Calculated properties

We ran r2SCAN+SOC on CaAg (Pm-3m) and found that its density of states within about 0.4 eV of the Fermi energy is 0.646 states/eV per atom.